First-principles data

* interstitial Cl in a stack of orthorhombic Hf0.5Zr0.5O2 between TiN(111) electrodes with 5.6 more O per nm², N = 6.3×10¹³ cm⁻², 1.5 Å from the electrode's outermost plane at interface 1: DFT (PBEsol) (remark: one site in one model; the defect moves or rebonds away from this site; not checked against measurements) formation energy at the electrode's Fermi level (against Cl2 molecules) -0.16 eV
* interstitial hydrogen in a monoclinic HfO₂(010) stack between TiN(001) electrodes, enriched by 7.5 O per nm², 9.4×10¹³ defects/cm² in monoclinic HfO₂, 8.4 Å from the electrode's outermost atomic layer at interface 1: r2SCAN meta-GGA (remark: one site in one model; only one void was searched; not checked against measurements) formation energy at the electrode's Fermi level (against H2 molecules) 0.89 eV
* interstitial O in a stack of monoclinic HfO2(010) between W(110) electrodes with 5.6 more O per nm², 3.5 Å deep in the electrode from interface 1, areal density 9.4×10¹³ cm⁻²: r2SCAN meta-GGA (remark: one site in one model; includes a wider rearrangement of the stack; not checked against measurements) formation energy at the electrode's Fermi level (against O2 molecules) 0.17 eV
* substitutional nitrogen at the oxygen site in a monoclinic HfO₂(010) capacitor with two Mo(110) electrodes and 5.6 extra oxygen atoms per nm², in monoclinic HfO₂, 7.3 Å from the outermost electrode layer at interface 1, site with 3 Hf nearest neighbours, areal density 9.4×10¹³ cm⁻²: r2SCAN meta-GGA (remark: one site in one model; not checked against measurements) formation energy at the electrode's Fermi level (against N2 molecules and O2 molecules) 3.74 eV
* La in place of Si in the a-SiO₂ stack between Ru(0001) electrodes, with an added 1.1 O/nm², in the a-SiO₂ dielectric, 9.6 Å from the terminating plane of the electrode at interface 1, first shell of 4 O, density per area 10.5×10¹³ cm⁻²: HSE06 hybrid DFT (remark: one site in one model; a lone defect's would differ; includes a false magnetism of the electrode; far spins add noise; a hybrid's energy for a metal is a doubtful reference; not checked against measurements) formation energy at the electrode's Fermi level (against double hcp La and Si) 2.06 eV
* O vacancy in a stack of orthorhombic Hf0.5Zr0.5O2 between W(001) electrodes with 6.0 more O per nm², host: orthorhombic Hf₀.₅Zr₀.₅O₂, site coordination: 2 Hf + 1 Zr, distance from electrode surface plane: 8.9 Å at interface 2, density: 7.5×10¹³ cm⁻²: LAK (remark: one site in one model; includes a wider rearrangement of the stack; not checked against measurements) formation energy at the electrode's Fermi level (against O2 molecules) 5.72 eV, scavenging energy to move this site's O into the electrode (negative if favourable) (between the electrode's inner atoms) 6.02 eV, energy to move this site's O to the nearer interface (negative if favourable) 2.82 eV
* O interstitial in a TiN(001)/monoclinic ZrO₂(010)/TiN(001) stack containing 5.5 additional O per nm², N = 9.2×10¹³ cm⁻², 2.5 Å from the electrode's outermost plane at interface 1: r2SCAN meta-GGA (remark: one site in one model; not checked against measurements) formation energy at the electrode's Fermi level (against O2 molecules) -1.93 eV
* interstitial O in a stack of amorphous Al2O3 between W(110) electrodes, 3.5 Å inside the electrode from interface 1, 8.8×10¹³ per cm²: DFT (PBEsol) (remark: one site in one model; not checked against measurements) formation energy at the electrode's Fermi level (against O2 molecules) 0.08 eV